Calculated properties

Formula	System	Method	Remark	Result
the gas-phase dissociation Ti(OtBu)3⁺ → Ti(OtBu)2 + OtBu⁺ (rearranged)	-	ωB97M-V//ωB97X-D3(BJ)	not checked against measurements	fragmentation energy at 0 K 4.20 eV
amorphous InGaZnO<sub>4</sub> surface with an OH density of 6.9 nm⁻²	HfCl4 adsorbed on a full inhibitor layer of aniline (bound by aniline + OH* → C6H6N* + H2O; 4.3 per nm²), less one molecule per cell,, 1.16 nm² surface unit cell	transition-state theory on optB88-vdW//r²SCAN+rVV10	not checked against measurements; one patch of a glass that a learned potential made; the slab has a lower form; with estimated vibrations	Arrhenius activation energy of molecular desorption at 250 °C 1.32 eV; base-10 logarithm of the rate constant for desorption of the intact molecule in s⁻¹ at 150 °C 3.3; base-10 logarithm of the rate constant for desorption of the intact molecule in s⁻¹ at 250 °C 6.3; base-10 logarithm of the rate constant for desorption of the intact molecule in s⁻¹ at 350 °C 8.4